{"compound": "amorphous InGaZnO4 (cooled at 270 K/ps)", "system": "O atom (bonded to 1 In and 2 Zn; 3.85 Å from the defect) at interstitial H (charge -1; as H on metal; nearest metals Zn at 1.6 Å, Ga at 2.4 Å, Ga at 2.6 Å, Zn at 3.3 Å and Zn at 3.4 Å)", "method": "DFT-r2SCAN", "remark": "such values missed their lab check; a learned potential made the glass; usually not the lowest form at this charge; includes a lasting rearrangement of the glass", "C_Q(¹⁷O) [MHz]": 4.52, "EFG asymmetry parameter η": 0.50}